Simulation summary

According to r²SCAN on r²SCAN+rVV10 geometries, a C atom (in C3H9Si; bonded to 3 H and Si; one of 3 alike) of reacted SiMe3Cl (split into C3H9Si (on O) and Cl (on Al)) on hydroxylated α-Al2O3(1-102) surface with 4.1 terminal and 4.1 bridging OH groups per nm² (surface concentration Γ = 0.82 nm⁻²) (remark: other products may be lower) has a Bader charge on C in the ground state of -0.79 e, a q_Bader(C) with the core hole (hole charge included) of -1.43 e, a gain in QTAIM electron population of the adsorbate due to the core hole (exaggerates the charge transfer) of 0.09 and an initial-state C 1s CLS range over like atoms (max − min) of 0.17 eV.
At the HISS level, C on Si's site with added F near the interface of nitrided SiO2 on the polar faces of 4H-SiC (0.7 Å into 4H-SiC from interface 1, Si face (0001) of 4H-SiC against nitrided SiO2) (remark: one site in one model; the same calculation in HSE06 missed its lab check) shows an Et − Ev (+1/-1), 4H-SiC of 2.02 eV.